hydrogen interstitial in a-InGaZnO4, simulation cell of 168 atoms, sample ID 2 | HSE06 + transition-state theory with r2SCAN prefactors (remark: a learned potential made the glass; the activation energy is too high, to judge by measurements) | Ea of defect diffusion in charge state +1, 100–400 °C 1.08 eV | log D0 (base 10, D0 in cm²/s) from the Arrhenius relation D = D0 exp(-Ea/kT), q = +1, 100 to 400 °C -1.9